{"formula": "carbon dangling bond back-bonded to three silicon atoms near the interface of SiO2 with the (11-20) face of 4H-SiC", "case": "0.9 Å into the 4H-SiC from interface 2", "xc": "HSE06 hybrid DFT", "remark": "one site in one model; this method failed its lab check", "effective correlation energy U (charge 0) [eV]": 2.05}
{"formula": "near-interface oxygen vacancy in a-Al2O3/a-InGaZnO4", "case": "3.9 Å into the amorphous InGaZnO4 from interface 2, at a site bonded to 3 Ga + 1 Zn", "xc": "HSE06 hybrid DFT", "remark": "one site in one model; not converged with the cell's size; an unsure charge correction; a lower structure may be missing; this method missed its lab check", "effective correlation energy U (charge +1) [eV]": -1.15}
{"formula": "(111) silicon with a SiO2 overlayer", "case": "Si dangling bond (backed by three Si, a centre of the Pb family) near the interface, 1.1 Å into the Si from interface 1", "xc": "TASK", "remark": "one site in one model; the same calculation in HSE06 failed its lab check", "effective correlation energy U (charge 0) [eV]": 1.03}
{"formula": "peroxide defect formed by hole self-trapping (charge state +2) in low-density a-InGaZnO4 (5.53 g/cm³)", "case": "on atoms within a few Å of an O site at the top of the valence band, originally bonded to Ga at 1.95 Å, Zn at 1.97 Å, Zn at 2.04 Å, Zn at 2.08 Å", "xc": "HSE06 (relaxed in HSE06)", "remark": "a learned potential made the glass; not checked against measurements, and a related check on crystals missed; one site in one model", "effective correlation energy U [eV]": -1.36}
{"formula": "substitutional N at the O site in a-InGaZnO with In:Ga:Zn = 5:1:3", "case": "at an O site originally bonded to Zn at 1.99 Å, In at 2.08 Å, Zn at 2.12 Å, In at 2.19 Å", "xc": "HISS", "remark": "a learned potential made the glass; not checked against measurements, and a related check on crystals missed; a single hole may be bound too weakly; one site in one model; may include the glass's own relaxation", "effective correlation energy U [eV]": 0.06}
{"formula": "trivalent Si center back-bonded to two Si atoms and one O atom near the interface of Si(001)/SiO2/ZrO2", "case": "0.5 Å into the Si from interface 4, the lower (001) face of Si against SiO2", "xc": "HSE06 hybrid DFT", "remark": "one site in one model; this method failed its lab check", "effective correlation energy U (charge 0) [eV]": 0.84}
{"formula": "N on O's site in amorphous In-Ga-Zn oxide (In:Ga:Zn = 2:2:1)", "case": "at an O site originally bonded to Ga at 1.84 Å, Zn at 2.02 Å, In at 2.09 Å", "xc": "HSE06 (relaxed in HSE06)", "remark": "a learned potential made the glass; not checked against measurements, and a related check on crystals missed; one site in one model", "effective correlation energy U [eV]": 0.59}
{"formula": "interstitial O2 molecule in 1:3:2 amorphous In-Ga-Zn oxide (ratio In:Ga:Zn)", "case": "at a site beside a void where it rests at charge 0 as a triplet O2 molecule, with O bonded to no metal, and O bonded to no metal", "xc": "HISS", "remark": "a learned potential made the glass; not checked against measurements, and a related check on crystals missed; one site in one model", "effective correlation energy U [eV]": 0.10}
{"formula": "substitutional N on the O site in amorphous In-Zn-O (In:Zn = 1:3)", "case": "at an O site originally bonded to Zn at 1.95 Å, Zn at 1.98 Å, Zn at 2.01 Å, In at 2.22 Å", "xc": "HISS", "remark": "a learned potential made the glass; not checked against measurements, and a related check on crystals missed; a single hole may be bound too weakly; one site in one model", "effective correlation energy U [eV]": -0.13}
{"formula": "an O vacancy near the interface of Hf0.5Zr0.5O2/SiO2 on Si(001)", "case": "3.7 Å into the amorphous Hf0.5Zr0.5O2 from interface 3, the second interface of SiO2 with Hf0.5Zr0.5O2, at a site bonded to 2 Hf + 1 Zr", "xc": "TASK", "remark": "one site in one model; not converged with the cell's size; a lower structure may be missing; the same calculation in HSE06 missed its lab check", "effective correlation energy U (charge +1) [eV]": -0.24}
{"formula": "N on O's site in amorphous In2O3", "case": "at an O site originally bonded to In at 2.09 Å, In at 2.14 Å, In at 2.21 Å, In at 2.27 Å", "xc": "HSE06 hybrid DFT", "remark": "a learned potential made the glass; not checked against measurements, and a related check on crystals missed; a single hole may be bound too weakly; one site in one model", "effective correlation energy U [eV]": -0.78}
{"formula": "interstitial O in amorphous Ga-Zn oxide (Ga:Zn = 2:1)", "case": "at a site where it rests at charge 0 as a peroxide ion, with O bonded to Ga at 2.04 Å, Ga at 2.21 Å, and O bonded to Zn at 1.94 Å, Ga at 2.03 Å", "xc": "HSE06 (relaxed in HSE06)", "remark": "a learned potential made the glass; not checked against measurements, and a related check on crystals missed; one site in one model", "effective correlation energy U [eV]": -0.49}
{"formula": "interstitial O in amorphous In-Zn oxide (In:Zn = 2:1)", "case": "at a site where it rests at charge 0 as a peroxide ion, with O bonded to In at 2.21 Å, In at 2.27 Å, In at 2.27 Å, and O bonded to In at 2.09 Å, In at 2.36 Å, In at 2.64 Å", "xc": "HSE06 (relaxed in HSE06)", "remark": "a learned potential made the glass; not checked against measurements, and a related check on crystals missed; one site in one model", "effective correlation energy U [eV]": -0.75}
{"formula": "amorphous indium gallium oxide (In:Ga = 1:1 in atomic ratio) with interstitial oxygen", "case": "at a site where it rests at charge 0 as a peroxide ion, with O bonded to Ga at 1.90 Å, In at 2.43 Å, and O bonded to In at 2.12 Å, In at 2.14 Å", "xc": "DD-PBE0", "remark": "a learned potential made the glass; not checked against measurements, and a related check on crystals missed; a single hole may be bound too weakly; one site in one model", "effective correlation energy U [eV]": -0.80}
{"formula": "substitutional N on the O site in amorphous In-Zn-O (In:Zn = 1:2)", "case": "at an O site originally bonded to Zn at 1.88 Å, In at 2.03 Å, In at 2.05 Å", "xc": "r2SCAN meta-GGA", "remark": "a learned potential made the glass; not checked against measurements, and a related check on crystals missed; a single hole may be bound too weakly; one site in one model", "effective correlation energy U [eV]": 0.29}
{"formula": "molecular O2 at an interstitial site in a-Ga-Zn-O (Ga:Zn atomic ratio 5:1)", "case": "at a site beside a void where it rests at charge 0 as a triplet O2 molecule, with O bonded to no metal, and O bonded to no metal", "xc": "DD-PBE0", "remark": "a learned potential made the glass; not checked against measurements, and a related check on crystals missed; one site in one model", "effective correlation energy U [eV]": 0.09}
{"formula": "near-interface oxygen vacancy in a-Al2O3/a-InGa3Zn2O8", "case": "2.6 Å into the amorphous InGa3Zn2O8 from interface 1, at a site bonded to 1 Ga + 2 Zn", "xc": "r2SCAN meta-GGA", "remark": "one site in one model; includes a wider rearrangement of the stack; not converged with the cell's size; a lower structure may be missing; the same calculation in HSE06 missed its lab check", "effective correlation energy U (charge +1) [eV]": -1.07}
{"formula": "interstitial H near the Si4O5N2/Si(001) interface", "case": "5.5 Å into the Si from interface 1, bonded to 2 Si at charge +1, bonded to 1 Si at charge -1", "xc": "TASK", "remark": "one site in one model; its depth differs with its charge; the same calculation in HSE06 missed its lab check", "effective correlation energy U (charge 0) [eV]": 0.00}
{"formula": "interstitial H near the interface of Al2O3 on As-terminated In0.5Ga0.5As(001)", "case": "1.6 Å into the In0.5Ga0.5As from interface 2, the lower As-terminated (001) face of In0.5Ga0.5As against Al2O3, bonded to 1 As at charge +1, bonded to 1 As at charge -1", "xc": "HSE06 hybrid DFT", "remark": "one site in one model; its depth differs with its charge; this method missed its lab check", "effective correlation energy U (charge 0) [eV]": -0.14}
{"formula": "H_i near the a-HfO2/a-In2O3 interface", "case": "0.5 Å into the amorphous HfO2 from interface 2, bonded to 1 O at charge +1, bonded to 2 In at charge -1", "xc": "HISS", "remark": "one site in one model; its depth differs with its charge; the same calculation in HSE06 missed its lab check", "effective correlation energy U (charge 0) [eV]": -4.19}
{"formula": "single N-for-O substitution in amorphous-phase Ga2O3", "case": "at an O site originally bonded to Ga at 1.90 Å, Ga at 1.90 Å, Ga at 1.98 Å", "xc": "HISS", "remark": "a learned potential made the glass; not checked against measurements, and a related check on crystals missed; a single hole may be bound too weakly; one site in one model", "effective correlation energy U [eV]": 0.96}
{"formula": "substitutional N at the O site in a-InGaZnO with In:Ga:Zn = 2:1:3", "case": "at an O site originally bonded to Zn at 1.98 Å, Zn at 2.08 Å, In at 2.17 Å, In at 2.22 Å", "xc": "HSE06 (relaxed in HSE06)", "remark": "a learned potential made the glass; not checked against measurements, and a related check on crystals missed; one site in one model", "effective correlation energy U [eV]": 0.20}
{"formula": "amorphous indium gallium oxide (In:Ga = 1:5 in atomic ratio) with interstitial oxygen", "case": "at a site where it rests at charge 0 as a peroxide ion, with O bonded to Ga at 2.00 Å, Ga at 2.02 Å, and O bonded to Ga at 1.86 Å, In at 2.52 Å", "xc": "DD-PBE0", "remark": "a learned potential made the glass; not checked against measurements, and a related check on crystals missed; a single hole may be bound too weakly; one site in one model", "effective correlation energy U [eV]": -1.15}
{"formula": "an interstitial O2 molecule in amorphous In-Ga-Zn oxide (In:Ga:Zn = 1:1:2)", "case": "at a site beside a void where it rests at charge 0 as a triplet O2 molecule, with O bonded to no metal, and O bonded to no metal", "xc": "r2SCAN meta-GGA", "remark": "a learned potential made the glass; not checked against measurements, and a related check on crystals missed; one site in one model; includes a lasting rearrangement of the glass", "effective correlation energy U [eV]": -0.53}